At the B2GP-PLYP-D3(BJ)//ωB97X-D3(BJ) level, the gas-phase reaction e + TeO2Br2 → TeOBr2 + O⁺ + 2e (remark: not checked against measurements) shows a thermodynamic threshold (T = 0 K) of 15.64 eV.
At the r2SCAN+rVV10//rev-vdW-DF2 level, the reaction Ru(acac)3* + O* → Ru(acac)2* + CH3C(O)2CHC(CH3)O* on Ru(0001) (acac: acetylacetonate) (remark: the same calculation in rev-vdW-DF2 missed its lab check; an adsorbed state has a lower form, perhaps behind a barrier; the saddle is only one stage's, and another may be higher; a lower minimum lies just before the saddle; DFT didn't follow the whole path) shows an E_act vs. separately adsorbed reactants of 1.01 eV.
At the r2SCAN-D4//ωB97X-D3(BJ) level, the gas-phase reaction e + CHBr3 → CBr3 + H⁺ + 2e shows a thermodynamic threshold (T = 0 K) of 17.33 eV.
At the HISS level, O interstitial in low-density amorphous InGaZnO4 (5.53 g/cm³) (O_a–O_b peroxo species when q = 0, r(O_a–In) = 2.29, 2.29 Å, r(O_b–In) = 2.12, 2.22, 2.31 Å) (remark: a learned potential made the glass; not checked against measurements, and a related check on crystals missed; a single hole may be bound too weakly; one site in one model) shows a charge-state transition level (0/-) under the CBM of 1.50 eV, a charge-state transition level (-/2-) under the CBM of 1.86 eV, a charge-state transition level (0/-) referenced to the VBM of 1.80 eV and a charge-state transition level (-/2-) referenced to the VBM of 1.43 eV.
According to PBEsol on rescaled r2SCAN geometries, F trapped at a vacancy of Ru in RuSi (space group Pm-3m) (remark: not checked against measurements) has a log₁₀(N_vac/N_host) for a trapped F fraction of 0.5 at T = 100 °C of -43.3, a log₁₀(N_vac/N_host) for a trapped F fraction of 0.5 at T = 400 °C of -24.7 and a log₁₀(N_vac/N_host) for a trapped F fraction of 0.5 at T = 800 °C of -16.0.
At the RPBE at r2SCAN's lattice level, C on Si's site next to interstitial O in 4H-SiC (space group P63mc) (4H polytype, charge 0, C1 symmetry) shows an O–C bond length at the defect of 1.419 Å and a shortest C–C bond length at the defect of 1.558 Å.
According to r2SCAN+rVV10, the reaction O-H* + MoO2Cl2 → O-MoO2Cl* + HCl at a full inhibitor layer of CF3COOH (bound by CF3COOH + OH* → C2O2F3* + H2O; 3.4 per nm²), less one molecule per cell, on amorphous SiO2 with 4.1 OH per nm² (1.45 nm² cell) (remark: one patch of a glass that a learned potential made; the slab has a lower form) has a reacting H-Cl distance at the transition state of 1.49 Å, a reacting Mo-O distance at the transition state of 2.04 Å, a reacting O-H distance at the transition state of 1.29 Å and a reacting Mo-Cl distance at the transition state of 2.68 Å.
According to a mean-field microkinetic model on optB88-vdW//rev-vdW-DF2 (worse than guessing on published processes), thermal ALD of Ir on Ir(111) from Ir(acac)(CO)2, then CH3OH (doses: 10 Pa for 2 s then 100 Pa for 10 s, with 5 s purges, acac: acetylacetonate) (remark: this model missed its lab check; the model has no sink for the precursor's carbon, so any that stays limits growth; unlimited, CVD-like growth from an endless supply of gas, with solid C favoured) has a net growth per cycle (GPC) of Ir at 300 °C of 0.74 atoms/nm² and a net growth per cycle (GPC) of Ir at 400 °C of 8.3 atoms/nm².
According to HSE06-D3(BJ)//r2SCAN+rVV10, the reaction HfH3* + Cl* → Hf vacancy + HfH3Cl(g) at a top Hf atom (originally bonded to 4 O and 3 Cl) on chlorinated m-HfO2(-111), Cl areal density 9.2 × 10¹⁴ cm⁻² (surface unit cell of 1.31 nm²) (remark: not checked against measurements; includes the strain of a crowded layer; may include a rearrangement of the surface) has an energy to desorb the etch product of 5.84 eV.
According to PBEsol + Landauer transport, the (10-14) twin boundary in WC-type WC (remark: the same calculation in r2SCAN missed its lab check on pure metals' clean boundaries) has an AR of 8.19 fΩ m², a mean reflection coefficient for electrons of 68.4 % and a Landauer G/A of 0.08350 ×10¹⁵ S/m².
According to PBE0-D3(BJ), the gas-phase reaction W(O)HCl3 → WOCl2 + HCl has a size of the imaginary frequency along the reaction coordinate at the transition state of 621 cm^-1, a W···H separation in the TS structure for the bond undergoing scission of 2.474 Å, a W···Cl separation in the TS structure for the bond undergoing scission of 2.634 Å and a forming Cl-H bond length in the transition state of 1.312 Å.
At the r2SCAN+rVV10 level, a single Mo atom adsorbed on the Cu(100) surface at 1/4 ML I coverage (remark: the added element's arrangement is assumed) shows a shortest distance to an Cu atom at the most stable adsorption site of 2.73 Å, a Δz from the clean surface's topmost atom, at the most stable binding site of -0.01 Å, a Bader charge q in the most favorable site of 0.87 e and an abs(μ_spin) on the adatom (Hirshfeld, lowest site) of 2.71 μ_B.
At the ωB97M-V//PBE0-D3(BJ) level, the gas-phase reaction ZnHI → Zn + HI (remark: not checked against measurements; spin-contaminated) shows a ΔH‡ (298 K), one step of 271.8 kJ/mol, a Δ‡G (one step, 298 K, 1 bar) of 266 kJ/mol, a Δ‡G (one step, 500 K, 1 bar) of 263 kJ/mol and a Δ‡G (one step, 700 K, 1 bar) of 260 kJ/mol.
According to DFT-r2SCAN, antipolar orthorhombic Hf0.5Zr0.5O2 (Pbca) with 3.12 cat.% Y, 3.12 cat.% Ga and charge-compensating oxygen vacancies (1.56% of O sites) (no applied stress, one SQS realization with cell contents Hf15Zr15YGaO63) (remark: not checked against measurements) has a calculated VBM–CBM gap (counting any defect levels) of 4.24 eV.
At the a collision-limit estimate on ωB97M(2)//PBE0-D3(BJ) with Lindemann falloff level, the gas-phase reaction CH3C(CH2)NC(CH3)NC(CH3)CH3 → CH3C(CH2)NCCH3 + CH3C(CH3)N (remark: not checked against measurements) shows a common logarithm of an upper bound to k in s⁻¹ at 300 °C, N2 bath gas at 100 Pa of -10.5.
At the optB88-vdW//rev-vdW-DF2 level, the reaction Rh(Me-amd)* → Rh(CH3NC(CH3)NCH2)* + H* on Al/Rh-terminated RhAl(110) (Me-amd: N,N'-dimethylacetamidinate) (remark: the same calculation in rev-vdW-DF2 missed its lab check; the barrier may be too low, as DFT didn't follow the whole path) shows an energy barrier for the surface reaction from the adsorbed initial state of 0.72 eV.
At the LC-ωPBE-D3(BJ)/SMD//B3LYP-D4 level, Si(OH)F-Si bond cleavage on model Si(100) (edge of a Si10 cage, H caps, etching species: HF, solvent: water) (extra explicit waters: 3, etchant: 1 M, mechanism: associative) (remark: this method missed its lab check) shows a reactant-complex free energy at 25 °C, referenced to the free reactants of 14.9 kJ/mol, a Gibbs energy change at 25 °C on going from the separated reactants to transition state 1 (Si-F formation accompanied by 2 H transfers) of 40.1 kJ/mol, a Gibbs free energy of the first intermediate (adduct) relative to the separated reactants at 25 °C of 26.6 kJ/mol, a ΔG‡ of TS2 (Si–Si scission, 25 °C) measured from the separated reactants of 72.6 kJ/mol, a Gibbs free energy of the second intermediate (bond cleaved, new group on the central atom) relative to the separated reactants at 25 °C of 64.7 kJ/mol and a relative Gibbs energy of the post-reaction complex (25 °C, separated reactants as zero) of -68.0 kJ/mol.
According to HISS, H interstitial near the interface of SiO2 and Si0.75Ge0.25(001) strained to Si (2.0 Å into the amorphous SiO2 from interface 2, bonded to 1 O at charge +1, bonded to 1 H at charge -1, Fermi level at the VBM of Si0.75Ge0.25, against H2 molecules) (remark: one site in one model; the defect moves or rebonds away from this site; its depth differs with its charge; not checked against measurements) has a ΔH_f (q = -1) of 2.32 eV.
According to r2SCAN+rVV10, polar o-ZrO2 co-doped with cation-site Nb (3.12%) and anion-site N (1.56%) (zero stress, single Zr31NbO63N SQS, homogeneous polarization switching via the tetragonal phase) has a V_TS per cation of 33.93 Å³ and a calculated VBM–CBM gap (at the transition state) of 3.75 eV.
According to harmonic transition-state theory on RPBE//rev-vdW-DF2, the decomposition of adsorbed SiCl2N(C(CH3)(NCH(CH3)2))(CH(CH3)2) to adsorbed N,N'-diisopropylacetamidinate and adsorbed SiCl2 on the Ni termination of δ-Ni2Si(100) (indexed with b < a < c) (iPr-amd: N,N'-diisopropylacetamidinate) has a log10(k_f/s⁻¹) at 200 °C of 6.5, a log10(k_f/s⁻¹) at 300 °C of 7.5, a log10(k_f/s⁻¹) at 400 °C of 8.2 and a log10 of the reverse rate coefficient in s⁻¹ per surface site at 300 °C, for unit coverages of the reacting species of 5.1.
At the HSE06 on r2SCAN geometries level, an O atom (bonded to 2 In and 1 Ga; 3.32 Å from the defect) at an O vacancy (charge 0; the missing O was bonded to 2 In and 2 Zn; nearest metals Zn at 1.6 Å, Zn at 1.9 Å, In at 2.1 Å, In at 2.5 Å and Ga at 3.4 Å) in amorphous indium gallium zinc oxide with an atomic ratio of In:Ga:Zn = 2:1:1 (remark: such values missed their lab check; a learned potential made the glass) shows a C_Q (e²qQ/h) of ¹⁷O of 5.23 MHz.
According to DFT-HSE06, Si migration by the vacancy mechanism in anatase TiO2 (space group I41/amd) (path: the lowest for long-range travel along one line, on Ti's site, paired with a vacancy of Ti, charge -4) (remark: a rival form or path lies close; not checked against measurements) has a lowest principal value of the elastic dipole difference, saddle point minus orientation-averaged ground state (positive = expansive) of -4.1 eV, an intermediate principal component of the activation elastic dipole, saddle point minus orientation-averaged ground state (positive if it expands the crystal) of -3.9 eV and a largest principal value of the saddle-point elastic dipole tensor relative to the orientationally averaged ground-state dipole tensor (positive for lattice expansion) of 11.6 eV.
At the r2SCAN+rVV10//rev-vdW-DF2 level, HCl(a) → Cl(a) + H(a) on the Rh(111) surface predosed with nitrogen to a coverage of 6.0 atoms/nm² (1.01 nm² surface supercell) (remark: the same calculation in rev-vdW-DF2 missed its lab check on clean surfaces' barriers; the layer has a lower arrangement that the search missed; the layer rearranges into a lower form than its reference; any barrier to entering the layer is left out; the slab's lower magnetic state isn't used) shows a saddle-point energy with respect to the gaseous reactant of -0.59 eV.
At the scalar-relativistic CCSD(T) level, the F + Cd system (two neutral atoms in free space) (lowest state found, E(AB) − E(A) − E(B)) (remark: not checked against measurements) shows an interatomic potential energy U(r) at r = 1.8 Å of -2.032 eV.